Calculated properties

Q: What does PET-MAD-S 1.6 (machine-learned potential) give for the Pt_{Ag} defect (next to 3 La and 6 Mg) in AgLaMg (space group P31m, No. 157) (1-in-9 replacement)?
A: The substitutional energy is -2.0 eV.

Task: estimate the LDA result for the P_{Cd} defect in cinnabar cadmium telluride (space group P3121, No. 152) (1-in-12 replacement) (remark: doubtful: it includes the strain energy of another functional's geometry).
Answer: substitutional energy 2.0 eV

Q: What does r2SCAN+D3(BJ) give for Al substituting for Hf in HfS3 (space group P21/m) (1 in 8)?
A: The substitutional energy is 4.0 eV.

Q: What does r2SCAN+rVV10 give for the N_{O} defect in FHHgO (space group P212121, No. 19) (1-in-8 replacement)?
A: The substitutional energy is 3.7 eV.